Calculated properties

Calculations on Cl⁻-induced In–O bond scission in the In2O3 model cluster In(OH)2(H2O)-OIn(OH)2(H2O) in water (microsolvated by 3 extra waters, 1 mol/L etchant, metal binds the entering ligand first) with PBE0-D3(BJ)/SMD//B3LYP-D4 (remark: this method missed its lab check; the change with temperature is unreliable; the metal has fewer neighbors than in many solids, so may react far more easily than its film; the metal may hold too few waters; ωB97M-V's barriers on metals are below measured ones; forms with a further bridge, which can be much lower, were left out) yield a log10(k_Eyring/s⁻¹) per bond at 80 °C with 1 mol/L etchant of 7.4.
With PBE0-D3(BJ)/SMD//B3LYP-D4, we obtain for the aqueous reaction of HF with TiF3-NHTi(OH)3 (a model cluster for the oxidised surface of titanium nitride) that breaks the Ti–N bond (microsolvated by 3 extra waters, 1 mol/L etchant, metal binds the entering ligand first) (remark: this method missed its lab check; the change with temperature is unreliable; the metal has fewer neighbors than in many solids, so may react far more easily than its film; the metal may hold too few waters; ωB97M-V's barriers on metals are below measured ones; forms with a further bridge, which can be much lower, were left out) a log10(k_Eyring/s⁻¹) per bond at 80 °C with 1 mol/L etchant of 7.3.
With DLPNO-CCSD(T)/CBS//B3LYP-D4 plus ωB97M-V/SMD solvation, we obtain for aq. H2O2 oxidation of In(OH)2(H2O)-PH2 (In-P bond, InP cluster model) (1 explicit waters beyond the reactants, c(etchant) = 1 mol/L, multistep oxidation) (remark: this method missed its lab check; the change with temperature is unreliable; the metal has fewer neighbors than in many solids, so may react far more easily than its film; the metal may hold too few waters; ωB97M-V's barriers on metals are below measured ones) a log10(k_Eyring/s⁻¹) per bond at 80 °C with 1 mol/L etchant of -3.0.
Calculations on the reaction Si(OH)3-OSn(OH)3 + HF (aqueous Si–O cleavage, Sn silicate cluster model) (3 additional explicit H₂O, etchant at 1 mol L⁻¹, associative reaction path) with r2SCAN-D4/SMD//B3LYP-D4 (remark: this method missed its lab check; the change with temperature is unreliable; the metal has fewer neighbors than in many solids, so may react far more easily than its film; the metal may hold too few waters; forms with a further bridge, which can be much lower, were left out) yield a log10(k_Eyring/s⁻¹) per bond at 80 °C with 1 mol/L etchant of 6.7.
With PBE0-D3(BJ)/SMD//B3LYP-D4, we obtain for the aqueous cleavage of the Si-Si bond of SiF2-Si on an edge of a ten-atom cage cut from silicon and capped with H, as on a (100) face (a cluster model of silicon) by acid hydrolysis with H3O⁺ (3 further explicit waters, etchant at 1 mol/L, associative path) (remark: this method missed its lab check; the change with temperature is unreliable; rough, as its top isn't a saddle; probably too high, as the hydronium must stay beside the bond) a log10(k_Eyring/s⁻¹) per bond at 80 °C with 1 mol/L etchant of -9.1 and a log10(k_Eyring/s⁻¹) per bond at 160 °C with 1 mol/L etchant of -7.1.
Calculations on the oxidation of the Si-Ge bond in the SiGe cluster model SiF3-Ge(SiH3)3 by aqueous peracetic acid (multistep oxidation in 1 M etchant with 3 extra explicit solvent waters) with PBE0-D3(BJ)/SMD//B3LYP-D4 (remark: this method missed its lab check; the change with temperature is unreliable; ωB97M-V's barriers for Ge and SiGe are far above those from measured etch rates) yield a log10(k_Eyring/s⁻¹) per bond at 80 °C with 1 mol/L etchant of 4.2.
Calculations on In–N bond cleavage in InF2(H2O)-NHIn(OH)2(H2O) (a cluster model of InN) by HF2⁻ in aqueous solution (microsolvated by 3 extra waters, 1 mol/L etchant, metal binds the entering ligand first) with PBE0-D3(BJ)/SMD//B3LYP-D4 (remark: this method missed its lab check; the change with temperature is unreliable; the metal has fewer neighbors than in many solids, so may react far more easily than its film; the metal may hold too few waters; ωB97M-V's barriers on metals are below measured ones; forms with a further bridge, which can be much lower, were left out) yield a log10(k_Eyring/s⁻¹) per bond at 80 °C with 1 mol/L etchant of 2.8.
With LC-ωPBE-D3(BJ)/SMD//B3LYP-D4, we obtain for the reaction of the WO3 model cluster WO2(OH)-OWO2OH with HF2⁻ and NH4⁺ in water that breaks the W–O bond (via initial addition of the incoming ligand to the metal, 1 M etchant as a preformed complex, 3 added explicit waters) (remark: this method missed its lab check; the change with temperature is unreliable; the vibrations don't confirm a saddle; the metal has fewer neighbors than in many solids, so may react far more easily than its film; the metal may hold too few waters; ωB97M-V's barriers on metals are below measured ones; forms with a further bridge, which can be much lower, were left out) a log10 k (Eyring, per bond, k in s⁻¹, 80 °C, 1 M preassociated etchant) of 5.1.
Calculations on Si–Si bond cleavage in the SiGe cluster model Si(OH)3-Si(GeH3)3 by OH⁻ in aqueous solution (3 additional explicit H₂O, etchant at 1 mol L⁻¹, associative reaction path) with PBE0-D3(BJ)/SMD//B3LYP-D4 (remark: this method missed its lab check; the change with temperature is unreliable) yield a log10(k_Eyring/s⁻¹) per bond at 80 °C with 1 mol/L etchant of 3.3.
Calculations on water attack on cluster-modeled TiO2 (Ti(OH)3-OTi(OH)3) with Ti-O bond rupture in aqueous solution (1 further explicit water, in pure water, hydrolysis) with ωB97M-V/C-PCM//B3LYP-D4 (remark: this method missed its lab check; the change with temperature is unreliable; the metal has fewer neighbors than in many solids, so may react far more easily than its film; the metal may hold too few waters; ωB97M-V's barriers on metals are below measured ones; forms with a further bridge, which can be much lower, were left out) yield a log10(k_Eyring/s⁻¹) per bond at 80 °C in pure water of 5.7 and a log10(k_Eyring/s⁻¹) per bond at 160 °C in pure water of 5.5.
With PBE0-D3(BJ)/SMD//B3LYP-D4, we obtain for Si-O hydrolysis of Si(OH)3-OSn(OH)3(aq) by H2O (Sn silicate cluster) (+3 explicit H2O, pure H2O, associative) (remark: this method missed its lab check; the change with temperature is unreliable; the metal has fewer neighbors than in many solids, so may react far more easily than its film; the metal may hold too few waters; forms with a further bridge, which can be much lower, were left out) a log10(k_Eyring/s⁻¹) per bond at 80 °C in pure water of 3.3 and a log10(k_Eyring/s⁻¹) per bond at 160 °C in pure water of 5.1.
Calculations on the aqueous cleavage of the Si-O bond of Si(OH)3-OSi(CH3)3 (a cluster model of a silylated oxide or low-k film) by water (3 further explicit waters, in pure water, associative path) with LC-ωPBE-D3(BJ)/SMD//B3LYP-D4 (remark: this method missed its lab check; the change with temperature is unreliable) yield a log10(k_Eyring/s⁻¹) per bond at 80 °C in pure water of -3.4 and a log10(k_Eyring/s⁻¹) per bond at 160 °C in pure water of -2.3.
Calculations on the aqueous cleavage of the Si-O bond of Si(OH)2-O in the ring Si(OH)2O(SiH2O)2 (a cluster model of strained SiO2) by HF with HCl (3 further explicit waters, etchant at 1 mol/L, its parts already together, associative path) with r2SCAN-D4/SMD//B3LYP-D4 (remark: this method missed its lab check; the change with temperature is unreliable) yield a log10 k (Eyring, per bond, k in s⁻¹, 80 °C, 1 M preassociated etchant) of 3.2.
Calculations on H3PO4-assisted hydrolysis of the Si–N bond in the SiBN cluster model Si(NH2)3-NHBH2 in aqueous solution (3 additional explicit H₂O, etchant at 1 mol L⁻¹, associative reaction path) with PBE0-D3(BJ)/SMD//B3LYP-D4 (remark: this method missed its lab check; the change with temperature is unreliable; probably overstates the barrier, as another protonated group would leave first; ωB97M-V's Si-N barriers are far below those from measured etch rates) yield a log10(k_Eyring/s⁻¹) per bond at 80 °C with 1 mol/L etchant of -1.6 and a log10(k_Eyring/s⁻¹) per bond at 160 °C with 1 mol/L etchant of 1.2.
With PBE0-D3(BJ)/SMD//B3LYP-D4, we obtain for the aqueous cleavage of the Si-Si bond of SiH-Si at a corner of a ten-atom cage cut from silicon and capped with H, as on a (111) face (a cluster model of silicon) by water (helped by H3PO4) (3 additional explicit H₂O, etchant at 1 mol L⁻¹, associative reaction path) (remark: this method missed its lab check; the change with temperature is unreliable) a log10(k_Eyring/s⁻¹) per bond at 80 °C with 1 mol/L etchant of -12.4 and a log10(k_Eyring/s⁻¹) per bond at 160 °C with 1 mol/L etchant of -9.4.
Calculations on Si–Ge bond cleavage in SiH2(OH)-Ge(SiH3)3 (a cluster model of SiGe) by HF2⁻ in aqueous solution (3 additional explicit H₂O, etchant at 1 mol L⁻¹, associative reaction path) with r2SCAN-D4/SMD//B3LYP-D4 (remark: this method missed its lab check; the change with temperature is unreliable; rough, as its top isn't a saddle; ωB97M-V's barriers for Ge and SiGe are far above those from measured etch rates) yield a log10(k_Eyring/s⁻¹) per bond at 80 °C with 1 mol/L etchant of 5.3.
Calculations on the aqueous cleavage of the Si-O bond of Si(OH)2F-OH by two HF (3 further explicit waters, etchant at 1 mol/L, its parts already together, associative path) with DLPNO-CCSD(T)/CBS//B3LYP-D4 plus ωB97M-V/SMD solvation (remark: this method missed its lab check; the change with temperature is unreliable) yield a log10 k (Eyring, per bond, k in s⁻¹, 80 °C, 1 M preassociated etchant) of 3.4.
Calculations on Si-F bond cleavage in Si(SiH3)3-F (cluster model of halogen-etched Si) by aqueous OH⁻ (6 additional explicit H₂O, etchant at 1 mol L⁻¹, associative reaction path) with ωB97M-V/C-PCM//B3LYP-D4 (remark: this method missed its lab check; the change with temperature is unreliable) yield a log10(k_Eyring/s⁻¹) per bond at 80 °C with 1 mol/L etchant of 9.0.
With LC-ωPBE-D3(BJ)/SMD//B3LYP-D4, we obtain for Sn–O bond cleavage in Sn(OH)-OSnOH (a cluster model of SnO) by H2O2 in aqueous solution with the reagent's O–O bond left intact (microsolvated by 3 extra waters, 1 mol/L etchant, metal binds the entering ligand first) (remark: this method missed its lab check; the change with temperature is unreliable; the metal has fewer neighbors than in many solids, so may react far more easily than its film; the metal may hold too few waters; ωB97M-V's barriers on metals are below measured ones; forms with a further bridge, which can be much lower, were left out) a log10(k_Eyring/s⁻¹) per bond at 80 °C with 1 mol/L etchant of 7.1.
With ωB97M-V/C-PCM//B3LYP-D4, we obtain for Hf–N bond cleavage in HfF3-NHHf(OH)3 (a cluster model of an oxidized hafnium nitride surface) by HF2⁻ in aqueous solution (microsolvated by 3 extra waters, 1 mol/L etchant, metal binds the entering ligand first) (remark: this method missed its lab check; the change with temperature is unreliable; the metal has fewer neighbors than in many solids, so may react far more easily than its film; the metal may hold too few waters; ωB97M-V's barriers on metals are below measured ones; forms with a further bridge, which can be much lower, were left out) a log10(k_Eyring/s⁻¹) per bond at 80 °C with 1 mol/L etchant of 2.6.
With PBE0-D3(BJ)/SMD//B3LYP-D4, we obtain for F⁻-induced Si–Si bond scission in the silicon model cluster Si(OH)3–SiH(SiH3)2 in water (3 additional explicit H₂O, etchant at 1 mol L⁻¹, associative reaction path) (remark: this method missed its lab check; the change with temperature is unreliable) a log10(k_Eyring/s⁻¹) per bond at 80 °C with 1 mol/L etchant of 4.5.
With PBE0-D3(BJ)/SMD//B3LYP-D4, we obtain for Zr–O bond cleavage in Zr(OH)F2-OZr(OH)3 (a cluster model of ZrO2) by OH⁻ in aqueous solution (with 3 extra water molecules treated explicitly, 1 mol L⁻¹ etchant, via hydrolysis) (remark: this method missed its lab check; the change with temperature is unreliable; the metal has fewer neighbors than in many solids, so may react far more easily than its film; the metal may hold too few waters; ωB97M-V's barriers on metals are below measured ones; forms with a further bridge, which can be much lower, were left out) a log10(k_Eyring/s⁻¹) per bond at 80 °C with 1 mol/L etchant of 4.8.
With ωB97M-V/C-PCM//B3LYP-D4, we obtain for the aqueous cleavage of the Si-O bond of Si(CH3)(OH)2-OSiH3 (a cluster model of a low-k organosilicate) by acid hydrolysis with H3O⁺ (no further explicit waters, etchant at 1 mol/L, associative path) (remark: this method missed its lab check; the change with temperature is unreliable; with so few waters the barrier may be far off) a log10(k_Eyring/s⁻¹) per bond at 80 °C with 1 mol/L etchant of 4.7 and a log10(k_Eyring/s⁻¹) per bond at 160 °C with 1 mol/L etchant of 6.2.
With LC-ωPBE-D3(BJ)/SMD//B3LYP-D4, we obtain for NH3-mediated hydrolytic cleavage of the Si–Si bond of the silicon model cluster SiH(SiH3)F-SiH3 in water (3 additional explicit H₂O, etchant at 1 mol L⁻¹, associative reaction path) (remark: this method missed its lab check; the change with temperature is unreliable) a log10(k_Eyring/s⁻¹) per bond at 80 °C with 1 mol/L etchant of 2.2.
Calculations on the cleavage of the Si-N bond in Si(NHSiH3)2F-NHSiH3 (Si3N4 cluster model) by aqueous HF in the presence of H3PO4 (extra explicit H2O: 3, etchant: 1 mol/L, preassociated, mechanism: associative) with LC-ωPBE-D3(BJ)/SMD//B3LYP-D4 (remark: this method missed its lab check; the change with temperature is unreliable; another of the molecules may react from a side branch more easily; rough, as its top isn't a saddle; ωB97M-V's Si-N barriers are far below those from measured etch rates) yield a log10 k (Eyring, per bond, k in s⁻¹, 80 °C, 1 M preassociated etchant) of 5.6 and a log10 k (Eyring, per bond, k in s⁻¹, 160 °C, 1 M preassociated etchant) of 5.1.
With ωB97M-V/C-PCM//B3LYP-D4, we obtain for the aqueous HO2⁻ etching step that cleaves the Si-O bond of Si(CH3)2(OH)-OSiH3 (low-k organosilicate cluster model) while keeping the O-O bond of HO2⁻ (3 additional explicit H₂O, etchant at 1 mol L⁻¹, associative reaction path) (remark: this method missed its lab check; the change with temperature is unreliable) a log10(k_Eyring/s⁻¹) per bond at 80 °C with 1 mol/L etchant of 3.9.
With PBE0-D3(BJ)/SMD//B3LYP-D4, we obtain for aqueous H2O2/HF oxidation of the edge SiF2-Si bond on an H-terminated Si10 cage representing Si(100) (1 mol dm⁻³ preassociated etchant, 3 further water molecules treated explicitly, oxidation in more than one elementary step) (remark: this method missed its lab check; the change with temperature is unreliable) a log10 k (Eyring, per bond, k in s⁻¹, 80 °C, 1 M preassociated etchant) of 4.1.
Calculations on the oxidative attack of HO2⁻ on the Si–Si bond of the SiF3–SiH2F cluster model of Si in water (multistep oxidation in 1 M etchant with 3 extra explicit solvent waters) with PBE0-D3(BJ)/SMD//B3LYP-D4 (remark: this method missed its lab check; the change with temperature is unreliable) yield a log10(k_Eyring/s⁻¹) per bond at 80 °C with 1 mol/L etchant of 6.2.
Calculations on aqueous NH2O⁻ cleavage of edge-site SiH-H (Si-H bond) on a 10-atom Si cage with H capping as on a (100) face, a cluster model of silicon (3 additional explicit H₂O, etchant at 1 mol L⁻¹, associative reaction path) with LC-ωPBE-D3(BJ)/SMD//B3LYP-D4 (remark: this method missed its lab check; the change with temperature is unreliable) yield a log10(k_Eyring/s⁻¹) per bond at 80 °C with 1 mol/L etchant of 1.3.
With LC-ωPBE-D3(BJ)/SMD//B3LYP-D4, we obtain for the aqueous cleavage of the Ge-Si bond of GeH(SiH3)(OH)-SiH3 (a cluster model of SiGe) by acid hydrolysis with H3O⁺ (3 further explicit waters, etchant at 1 mol/L, direct path with no adduct) (remark: this method missed its lab check; the change with temperature is unreliable; a structure keeps a stray imaginary mode; probably too high, as the hydronium must stay beside the bond; ωB97M-V's barriers for Ge and SiGe are far above those from measured etch rates) a log10(k_Eyring/s⁻¹) per bond at 80 °C with 1 mol/L etchant of -17.4 and a log10(k_Eyring/s⁻¹) per bond at 160 °C with 1 mol/L etchant of -13.5.
With PBE0-D3(BJ)/SMD//B3LYP-D4, we obtain for the aqueous cleavage of the Ge-O bond of Ge(GeH3)2(OH)-OGeH3 (a cluster model of germanium's native oxide) by water (3 additional explicit water molecules, pure water, direct pathway without an adduct) (remark: this method missed its lab check; the change with temperature is unreliable) a log10(k_Eyring/s⁻¹) per bond at 80 °C in pure water of -2.1 and a log10(k_Eyring/s⁻¹) per bond at 160 °C in pure water of -1.1.
Calculations on the aqueous reaction Si(OH)3-NH2 + H3PO4 + H3O⁺ (Si–N cleavage, silicon nitride cluster model) (extra explicit H2O: 3, etchant: 1 mol/L, preassociated, mechanism: associative) with PBE0-D3(BJ)/SMD//B3LYP-D4 (remark: this method missed its lab check; the change with temperature is unreliable; ωB97M-V's Si-N barriers are far below those from measured etch rates) yield a log10 k (Eyring, per bond, k in s⁻¹, 160 °C, 1 M preassociated etchant) of 9.8.